First-principles data

N₂H₄* → NH₂NH* + H* on the Mo/N-terminated β-Mo₂N(001) surface / r²SCAN+rVV10//rev-vdW-DF2 (remark: the same calculation in rev-vdW-DF2 missed its lab check) / barrier height from the adsorbed reactant to the transition state 0.61 eV / transition-state energy referenced to the vapor-phase reactant -1.30 eV
bare Ru(0001) slab, reaction EtSH → C2H5S* + H* (EtSH = ethanethiol), surface cell area 1.01 nm² / r²SCAN+rVV10 / d_TS(S–H) of the bond cleaved in the reaction 1.42 angstrom / lower limit on the imaginary-mode wavenumber at the TS 109 cm⁻¹
low quartz (silicon dioxide), silicon-site phosphorus, charge +1, C2 symmetry, atom: the defect's P, with 4 O as neighbours / PBEsol at r²SCAN's lattice / Einstein wavenumber ν̃_E in the stiffest direction with the remaining atoms held fixed 760 cm⁻¹
α-aluminum trifluoride, aluminum-site copper, atoms exchanged with reservoirs of the pure elements / HSE06 (remark: not checked against measurements) / defect formation energy with E_F halfway between the VBM and CBM 7.97 eV / most stable charge state with the Fermi level at midgap -1 e / defect formation energy at the valence band maximum (q = 0) 9.26 eV / defect formation energy at the valence band maximum (q = -1) 13.23 eV / defect formation energy at the valence band maximum (q = -2) 22.57 eV
clean TiN(100) slab, N atom (bonded to 3 C, and to Ti of the surface) of intact adsorbed NEt3, adsorption density 0.86 nm⁻² / r²SCAN on r²SCAN+rVV10 geometries (remark: the hole is probably overscreened in this small cell) / final-state Bader charge of N, including the core-hole charge -1.11 e / increase in the adsorbate's Bader electron population with the core hole (an overestimate of the charge transfer) 0.38
(001)-oriented tetragonal SrTiO₃ with a clean TiO₂-terminated surface, etch step *TiF + HF(g) → *TiF-F + H (on 1 O) (HF splitting its H-F bond; once the site has reacted with 1 HF), 1.21 nm² supercell / transition-state theory on RPBE//r²SCAN+rVV10 (remark: not checked against measurements; a barrierless path may exist; a higher saddle may lie on the way; a lower path may exist; a surface atom is also pulled from its site) / common logarithm of the reaction frequency per free site in s⁻¹ at 250 °C, gas supplied at 1 Torr -1.5 / common logarithm of the reaction frequency per free site in s⁻¹ at 600 °C, gas supplied at 1 Torr -0.1 / common logarithm of the elementary-step rate constant in s⁻¹ at 25 °C, referenced to the adsorbed state -0.1 / common logarithm of the elementary-step rate constant in s⁻¹ at 250 °C, referenced to the adsorbed state 5.4 / common logarithm of the elementary-step rate constant in s⁻¹ at 600 °C, referenced to the adsorbed state 8.3
coherent rutile TiO₂/SnO₂ multilayer with periodic (100) stacking, 2 and 2 cation planes in turn, stress-free, space group Pc, the ideal rutile cell's axes, single domain at 0 K and fixed strain / r²SCAN+rVV10 with PBEsol's Born charges and ε∞ (remark: this method missed its lab check; the cell is polar, so this may be a frozen ferroelectric's response; undoped rutile TiO2 comes out much too soft) / minimum principal static relative permittivity 20.8 / median eigenvalue of the static permittivity tensor ε_s 30.9 / largest eigenvalue of the static dielectric tensor 52.5
wurtzite zinc(II) oxide (space group P6₃mc), oxygen-site silicon / DD-RSH-CAM (remark: the host's gap may be too wide) / (+4/+2) thermodynamic transition level above the valence band edge 2.87 eV / (+4/+2) thermodynamic transition level below the conduction band edge 1.07 eV
gas-phase dissociative ionization e⁻ + ZrCl2(NEt2) → ZrCl2⁺ + NEt2 + 2 e⁻ / r²SCAN-D4//ωB97X-D3(BJ) (remark: not checked against measurements) / thermochemical threshold at 0 K 11.14 eV
sapphire (aluminium oxide), oxygen vacancy, total spin moment of 1 μB in the -1 charge state and 0 μB in the -2 charge state / HSE06 (remark: one charge is never the lowest (negative U); such energies were too low in their lab check) / vertical optical transition energy for electron ionization at q = -2 1.76 eV / E_em for hole capture at q = -2 (vertical, if radiative) 6.35 eV
surface reaction CH₂NH₂(a) → CH₂(a) + NH₂(a) over Si-terminated PtSi(011) (axes b < a < c) / rev-vdW-DF2 / r(C···N) of the scissile bond in the transition structure 2.19 angstrom / ν‡ (magnitude of the imaginary frequency, fixed slab) 380 cm⁻¹ / net Bader charge of the adsorbate at the transition state -1.07 e / ΔZPE‡ (forward) -0.14 eV
an isolated pair of neutral Sb and Te atoms, lowest electronic state found, positive if the Te end is positive / scalar-relativistic r²SCAN / dipole moment at a separation of 2.4 Å -0.75 D
Gd-doped wurtzite GaN with Gd on 8.33% of cation sites, (0001) film, biaxial strain ε = +1%, one Ga₄₄Gd₄N₄₈ quasirandom cell, lowest-lying unconstrained +P to −P path found, 48 f.u. / LDA (remark: not checked against measurements) / ferroelectric switching barrier 95.8 meV per formula unit
SiC (silicon carbide) (space group F4̄3m), brittle cleavage parallel to the (111) crystallographic plane, interlayer spacing 1.89 Å at the cut, Si termination on one face and C on the other / r²SCAN / largest local moment μ_max for a cleavage gap opened by 1.4 Å without relaxation 0.29 Bohr magnetons / largest local moment μ_max for a cleavage gap opened by 1.9 Å without relaxation 0.40 Bohr magnetons / largest local moment μ_max for a cleavage gap opened by 2.6 Å without relaxation 0.44 Bohr magnetons / largest local moment μ_max for a cleavage gap opened by 3.6 Å without relaxation 0.45 Bohr magnetons
Mo native oxide, modeled as a-MoO₃ with 4.1 OH/nm², reaction O-[C6H11]* + MoO2Cl2 → O-MoO2Cl* + [C6H11]Cl at a full inhibitor layer of 3-hexyne (bound by hexyne + H* → C6H11*; 2.7 per nm²), less one molecule per cell,, surface cell area 1.46 nm² / rev-vdW-DF2//r²SCAN+rVV10 (remark: not checked against measurements; one patch of a glass that a learned potential made) / reaction energy with the products still adsorbed, referenced to the separated reactants -0.16 eV / reaction energy to the fully separated products, referenced to the separated reactants 0.26 eV
gaseous Mo(C6H6)(CO)3 / PBE0-D3(BJ) / electric dipole moment 5.93 D / HOMO eigenvalue -6.12 eV / computed ε_LUMO − ε_HOMO 4.68 eV / zero-point vibration energy 336.4 kJ/mol / standard entropy S° at 298 K 447 J/(mol K)